Computed values

* Nb2C (space group P-3m1, trigonal): AM05 average volume per atom 13.8 Å³/atom
* CrFe2AuN (space group P4/mmm, tetragonal): PET-OMat-S (machine-learned potential) elastic constant C44 70.48 GPa, ν_H 0.145, longitudinal wave velocity of the polycrystalline aggregate 4.043 km s⁻¹, transverse elastic wave velocity in the polycrystal 2.605 km s⁻¹, Debye temperature from elastic constants 375.3 K
* GaAl3P2As2 (space group Amm2, orthorhombic): HSE06 distance from Ga to its farthest first-shell neighbor 2.446 Å
* Ga7P2Bi4Sb (space group R3m, rhombohedral): HLE17 mean density of states in a window of roughly ±0.4 eV centred on E_F 0.094 states/eV per atom
* Hf2Ta3Si4 (space group P2_1/c, monoclinic): HSE12+SOC mean density of states in a window of roughly ±0.4 eV centred on E_F 0.256 states/eV per atom
* In2Al4As3P3 (space group P3m1, trigonal), biaxially strained by +0.75% in the (0001) plane: PET-OMAD-S (machine-learned potential) energy difference ΔE with respect to the unstrained lattice 1.165 meV per atom, avg. in-plane stress (+ = tension) 1.061 GPa
* Hf3TiBi2As2 (space group P-6m2): vdW-DF3-opt1 mean density of states in a window of roughly ±0.4 eV centred on E_F 0.385 states/eV per atom
* Ga6SbN2As5 (space group Cm, monoclinic): mBEEF (remark: doubtful: it includes the strain energy of another functional's geometry) formation energy per atom -0.10 eV per atom
* PbZnTe2 (space group R3m, rhombohedral), biaxially strained by +2% in the (0001) plane: r2SCAN+D3(BJ) lowest Γ-point phonon frequency excluding acoustic modes (imaginary reported as negative) 25.56 1/cm
* Cr2FeN (space group P6_3/mmc, hexagonal): PBEsol+SOC mean density of states in a window of roughly ±0.2 eV centred on E_F 0.975 states/eV per atom
* BaCoC2O6 (space group R-3m, rhombohedral), magnetic moments reversed on every other (10-11) plane: r2SCAN+rVV10 net spin moment 0.00 μB per atom
* ScInSi2O7 (space group Imma, orthorhombic), biaxially strained by -1% in the (001) plane: PBEsol theoretical bandgap energy 2.82 eV